DFT results

- YNiAl3 [Pnma]: r2SCAN (remark: −2.90 eV on another face) meta-GGA (r2SCAN) adsorption energy for *O -2.55 eV
- CaSnO3 [Cmcm]: DD-r2SCANH with spin-orbit coupling DD-r2SCANH minimum direct gap minus fundamental gap 0.00 eV
- alpha-pentatantalum trisilicide [I4/mcm], interstitial hydrogen atom: r2SCAN binding energy E_b of one inserted H atom 0.09 eV, relaxation volume of one H interstitial 1.6 Å^3, change in total magnetic moment of the cell on adding one H atom 0.00 μB
- C₆O₃N₆ [P2₁/c]: TASK calculated band gap 4.0 eV